Calculated properties

When a Se substitutional on O in hexagonal GeO2 is calculated with HSE06, the free-to-bound emission linewidth at room temperature (electron capture in charge state +1) is 0.61 eV.

When the band of the symmetric Si-Cl stretch of Cl bonded to Si (one mode per cell) at the reacting site after the step SiCl2(g) → SiCl2* (at neighbouring atoms of two dimers in one row (bare Ge and bare Ge)) on adsorbate-free Si(001)-(2x1) (A_cell = 2.4 nm²) is calculated with rev-vdW-DF2 (remark: not checked against measurements; the product may have lower forms), the infrared intensity per cell for polarization perpendicular to the surface is 41 km/mol.

When the complex formed by a Zr substitutional on Al and a N substitutional on O in sapphire (Al2O3) (ground-state configuration in each charge state) is calculated with r2SCAN (remark: not checked against measurements), the relaxation volume in charge state -1 with the Fermi level at the valence band maximum is 15.1 Å3 and the defect relaxation volume in charge state -1 at E_F = E_CBM is 7.2 Å3.

We ran r2SCAN on a Ga atom (neighbours O at 1.86, 1.87, 1.90, 1.91 and 2.22 Å; nearest metal Ga at 2.86 Å; 3.27 Å from the defect) at an O vacancy (charge +2; the missing O was bonded to 3 Ga; nearest metals Ga at 1.8 Å, Ga at 2.1 Å, Ga at 2.4 Å, Ga at 2.8 Å and Ga at 3.3 Å) in amorphous-phase Ga2O3 (remark: not checked against measurements; a learned potential made the glass; the structure isn't a minimum in HSE06; includes a lasting rearrangement of the glass; without the cell's charged background, about 0.2 eV higher per unit of positive charge; with the core hole its sign may differ) and found that its initial-state contribution to the Ga 1s binding energy shift from the average over Ga atoms in the defect-free film is 0.35 eV and its defect-induced initial-state shift in the Ga 1s binding energy of the same atom is 0.49 eV.

We ran RPBE on r2SCAN geometries on Na migration by the vacancy mechanism in RhAl in Pm-3m (on Rh's site, paired with a vacancy of Rh) (remark: the same calculation in r2SCAN missed its lab check; an upper bound) and found that its Q at fixed vacancy concentration is 3.01 eV.

When aqueous [WCl2(OH)3(H2O)]⁻ (octahedral, triplet) is calculated with B3LYP-D4/C-PCM with no outer waters, the highest harmonic frequency is 3819 cm^-1.

When a He interstitial defect in TiAl in P4/mmm (alternative low-energy configuration, He coordinated to 2 Ti and 2 Al, 1.57 Å from the closest Ti site of the defect-free lattice) is calculated with r2SCAN (remark: run without spin, though r2SCAN would give the crystal moments; rough, from a coarse k-mesh), the defect relaxation volume is 8.6 Å3.

When the reaction HI(g) → I(surface) + 1/2 H2(g) on initially bare ZrN(100), after adsorbing 2.4 I per nm² (0.84 nm² cell) is calculated with RPBE//r2SCAN+rVV10 (remark: not checked against measurements), the mean ΔE_rxn from zero up to this coverage is -1.92 eV.

When the cleavage of the Si–Si bond in the Si cluster model SiF3-SiH2SiH3 by aqueous HF2⁻ (plus 3 explicit H2O, etchant conc. 1 M, proceeding associatively on a path other than the lowest found) is calculated with LC-ωPBE-D3(BJ)/SMD//B3LYP-D4 (remark: this method missed its lab check; rough, as a constrained structure stands in for a saddle), the overall free-energy barrier ΔG‡ (25 °C, largest climb from the reactants or any earlier minimum) is 77.6 kJ/mol.

When gaseous TaCl4(NHtBu) (name: (tert-butylamido)tetrachlorotantalum) is calculated with G0W0@ωB97X-D3(BJ)//ωB97X-D3(BJ) (remark: not checked against measurements), the ionization energy of occupied level 7, counted from the highest, degenerate levels grouped is 12.9 eV, the ionization energy of occupied level 8, counted from the highest, degenerate levels grouped is 12.9 eV, the ionization energy of occupied level 9, counted from the highest, degenerate levels grouped is 13.3 eV, the ionization energy of occupied level 10, counted from the highest, degenerate levels grouped is 13.5 eV, the ionization energy of occupied level 11, counted from the highest, degenerate levels grouped is 13.5 eV and the ionization energy of occupied level 12, counted from the highest, degenerate levels grouped is 13.7 eV.

When the band of the bend of OH bonded to Si (the lower in wavenumber of 2 such; 3 modes per cell) at the reacting site after the step In-O-H* + HfCl4 → In-O-HfCl3* + HCl (earlier: InMe3 binds at O-H and loses Me as CH4, then H2O replaces the grafted group's Me with OH, releasing CH4 (twice)) on α-cristobalite SiO2(101) with 4.9 single silanols per nm² (1.6 nm² cell) is calculated with PBEsol (remark: such values missed their lab check in r2SCAN+rVV10; another conformer than in r2SCAN+rVV10; the product may have lower forms), the harmonic vibrational frequency (intensity-weighted average) is 880 cm^-1.

When AlN in the NaCl (B1) structure containing 12.5% calcium and 12.5% tin on the metal sites (fully relaxed Al36Ca6Sn6N48 supercell, one special quasi-random structure) is calculated with LDA (remark: the same calculation in HSE06 missed its lab check), the calculated band gap (counting any defect levels) is 2.10 eV.

We ran optB86b-vdW on r2SCAN geometries on a Cd interstitial defect in VN in P-6m2 (remark: not checked against measurements; a structure wasn't relaxed in its final electronic state; it pushes an atom of V off its site) and found that its solution energy of Cd relative to bulk Cd is 15.56 eV.

When a Zn atom (bonded to 4 O at 1.95 to 2.02 Å) in amorphous In-Ga-Zn oxide (In:Ga:Zn = 1:3:6) (defect-free, quenched sample 5) is calculated with r2SCAN (remark: such values missed their lab check; a learned potential made the glass), the nuclear quadrupole coupling constant C_Q of ⁶⁷Zn is 19.6 MHz and the asymmetry parameter η of the electric field gradient tensor is 0.63.

When the band of the rock of CH3 bonded to Ga (mixed with the Ga-O stretch of OH bonded to Ga; the lower in wavenumber of 2 such; 2 modes per cell) at the reacting site before the step O-GaMe2* + H2O → O-GaMe(OH)* + CH4 (earlier: GaMe3 binds at O-H and loses Me as CH4) on amorphous InGaZnO4 slab bearing 6.9 OH per square nanometer of surface (A_cell = 1.2 nm²) is calculated with r2SCAN+rVV10 (remark: such values missed their lab check in r2SCAN+rVV10; one small patch, and a learned potential made the glass), the harmonic vibrational frequency (intensity-weighted average) is 694 cm^-1 and the harmonic frequency ω of the deuterated analog (D for H) is 529 cm^-1.

We ran RPBE-D3//r2SCAN+rVV10 on EtOH adsorbed on bare anatase TiO2(001) (0.78 intact molecules per nm²) (remark: the real surface's reconstruction is left out; the surface is metastable, as it has a lower form; at best metastable, as a reacted form is lower in r2SCAN+rVV10; a bond of the surface opens) and found that its energy of adsorption, negative when adsorption is favorable is -1.04 eV.

When the splitting of surface-bound HCOOH into surface-bound COOH and H on the iridium (111) surface already carrying 1.2 ethylcyclopentadienyl ligands per square nanometer (lateral cell area: 1.61 nm²) is calculated with harmonic transition-state theory on rev-vdW-DF2 (remark: this method missed its lab check on clean surfaces' barriers; any barrier to entering the layer is left out), the decadic logarithm of the reactive sticking coefficient at 300 °C in the absence of blocking by the layer is -4.1.

When Al(CH3)3_ad → Al(CH3)2_ad + CH3_ad on I-precovered Al3Ta(110) (Al-term., 5.7 I_ad/nm²) (lateral cell area: 1.4 nm²) is calculated with rev-vdW-DF2 (remark: this method missed its lab check on clean surfaces' barriers; any barrier to entering the layer is left out; only an estimate, as no saddle converged), the E_TS relative to the gas-phase reactant is -0.27 eV.

When a single Pt adatom on monolayer h-BN under 1.5% of biaxial tension is calculated with transition-state theory on rev-vdW-DF2 with r2SCAN+rVV10's prefactor (remark: the same calculation in r2SCAN+rVV10 missed its lab check on barriers), the site-to-site jump frequency per path along the easiest direction at 25 °C is 0.46 s⁻¹, the site-to-site jump frequency per path along the easiest direction at 100 °C is 150 s⁻¹, the site-to-site jump frequency per path along the easiest direction at 250 °C is 120000 s⁻¹ and the site-to-site jump frequency per path along the easiest direction at 400 °C is 4.6e+06 s⁻¹.

When an O atom (neighbours Ga at 1.82 Å (which has 5 O), Ga at 1.96 Å (6 O), In at 2.13 Å (6 O), In at 2.38 Å (6 O)) in amorphous oxide of In and Ga in the atomic ratio 3:1 (undefected host, quenched structure no. 8, broadening width 1 eV, energies corrected to reproduce the experimental peak in ZnO) is calculated with r2SCAN with half a core hole (remark: such values missed their lab check; a learned potential made the glass), the X-ray absorption onset E_onset at the O K edge (0.25 Mb criterion) is 532.58 eV, the spectral centroid E_c of the oxygen K-edge absorption in the range 528 to 548 eV is 539.26 eV, the O K-edge XANES peak energy (peak 1 of 3) is 534.8 eV, the hν at the 2nd of 3 O K-edge absorption maxima is 537.7 eV and the O K-edge XANES peak position (peak 3 of 3) is 541.4 eV.

We ran r2SCAN ΔSCF on r2SCAN+rVV10 geometries on an F atom (bonded to In of the surface) of the adsorbed product of the step WF6 → WF5* + F* on bare InP(110) surface (adsorbed at a surface density of 0.68 × 10¹⁴ per cm²) (remark: not checked against measurements; the product may have lower forms) and found that its ΔBE(F 1s) vs. F bonded to W in WF6(g) is -5.94 eV, its initial-state contribution to the fluorine 1s chemical shift from fluorine bonded to tungsten in WF6 vapour is -4.02 eV and its final-state term of ΔBE(F 1s) vs. gas-phase WF6 (reference F bonded to W) is -1.92 eV.

We ran ωB97M-V/SMD//B3LYP-D4 on the third transition state in the aqueous cleavage of the Si-N bond of Si(NHSiH3)3-NH2 (a cluster model of silicon nitride) by NH3 (3 further explicit waters, etchant at 1 mol/L, associative path; at this point: Si-N forms) and found that its Wiberg index of the scissile Si–N bond to the leaving group is 0.41, its IAO atomic charge at the Si centre is 1.70 e, its IAO atomic charge on the departing N atom is -0.74 e and its Wiberg bond index (WBI) for the incipient Si–N bond is 0.12.

We ran PBE0-D3(BJ) on r2SCAN+rVV10 geometries on the reaction Si-CH3 + HBr → Si-Br + CH4 of one molecule with one Si-CH3 bond in porous organosilicate glass (SiCOH) with two methyl groups to three Si (modelled as Si27C18O45H54) (at one 1.84 Å bond picked for a low transition state, with the attacked Si bonded to 3 O and 1 C, and the leaving C to 3 H and 1 Si at angles of 111°, 111° and 111° to the bond) (remark: the glass is a bond-switching model) and found that its calculated electronic gap of the cell at k = 0 before the gas molecule enters is 7.77 eV, its calculated E_g(Γ) of the cell in the reactant complex is 7.27 eV, its calculated E_g (Γ point, TS) is 5.39 eV and its calculated cell bandgap at the Γ point after the reaction is 7.49 eV.

We ran r2SCAN on V migration by the interstitial mechanism in WSi2 in I4/mmm (remark: not checked against measurements; may not be converged with the cell's size) and found that its highest saddle-point energy along the V diffusion path relative to bulk V is 7.52 eV.